Simulation summary

Crystal; Case; Functional; Direction-averaged clamped-strain static permittivity; Static relative permittivity εr along the long axis a at constant strain; ε22(0), electronic plus ionic, at fixed strain; εc at fixed strain (static, polar axis)
HfO2 with tungsten on 6.25% of its cation sites and charge-compensating vacancies on 3.12% of its cation sites, in the polar orthorhombic Pca2_1 phase; no applied stress, one SQS realization with cell contents Hf29W2O64; HSE06; 23.8; 20.0; 23.8; 27.4